DFT results

Crystal & Case & Theory & Remark & Segregation energy at the most stable site, relative to the most stable site in bulk Rh (negative = bound) [eV] \\
\hline
F at the Σ5 (210)[001] symmetric tilt grain boundary in fcc Rh & 1.24 solute atoms per nm² & DFT-PBEsol & the same calculation in r2SCAN missed its lab check & -1.39 \\